First-principles data

We ran optB88-vdW on V2Te in P4/nmm, tetragonal and found that its density of states within about 0.2 eV of the Fermi level is 0.893 states/eV per atom. When PdCo3Si4 in R3, rhombohedral is calculated with MS2, the density of states within about 0.2 eV of the Fermi level is 0.433 states/eV per atom. When TaAgAl2 in P4/mmm is calculated with DFT-LDA, the density of states within about 0.2 eV of the Fermi level is 0.302 states/eV per atom and the mean Fermi velocity is 5.492 10⁵ m/s. We ran PBEsol+SOC on Cr2SrSb2 in P-3m1, trigonal and found that its density of states within about 0.2 eV of the Fermi level is 0.389 states/eV per atom, its largest spin moment on one atom is 3.606 μB and its largest orbital moment on one atom, in size is 0.003 μB. When AlAgZr2 in P4/mmm, tetragonal (+1.5% uniaxial strain along [110], other dimensions held) is calculated with r²SCAN (remark: doubtful: the average over energy may be far from the value at the Fermi level itself, and can even change the other way), the density of states within about 0.2 eV of the Fermi level is 0.814 states/eV per atom. When In2AuTi in P4/mmm, tetragonal (-3.6% uniaxial strain along [001], other dimensions held) is calculated with MS2, the density of states within about 0.2 eV of the Fermi level is 0.505 states/eV per atom, the mean Fermi velocity is 4.609 10⁵ m/s, the energy relative to the unstrained cell is 15.21 meV/atom and the uniaxial stress, positive in tension is -6.795 GPa. We ran r²SCAN on W2Ta2CN3 in Pmm2, orthorhombic and found that its density of states within about 0.2 eV of the Fermi level is 0.312 states/eV per atom. We ran r²SCAN-L on In4Cu2Ni in R-3m, rhombohedral (+3% biaxial strain in the (0001) plane) and found that its density of states within about 0.2 eV of the Fermi level is 0.451 states/eV per atom and its mean in-plane stress, positive in tension is 2.566 GPa. We ran HSE on γ''-NbNi3 in I4/mmm and found that its density of states within about 0.2 eV of the Fermi level is 0.280 states/eV per atom and its mean Fermi velocity is 5.938 10⁵ m/s. We ran DFT-LDA on Ni5Mn in Cmmm, orthorhombic and found that its density of states within about 0.2 eV of the Fermi level is 1.449 states/eV per atom, its spin polarisation near the Fermi level is -11.42 % and its largest spin moment on one atom is 2.882 μB. When hexagonal HfB2 (+0.75% biaxial strain in the (10-10) plane) is calculated with r²SCAN+D3(BJ)+SOC, the density of states within about 0.2 eV of the Fermi level is 0.091 states/eV per atom, the energy relative to the unstrained cell is 2.184 meV/atom and the mean in-plane stress, positive in tension is 4.724 GPa. When SnMo4PN2 in P-6m2, hexagonal is calculated with AM05, the density of states within about 0.2 eV of the Fermi level is 0.448 states/eV per atom.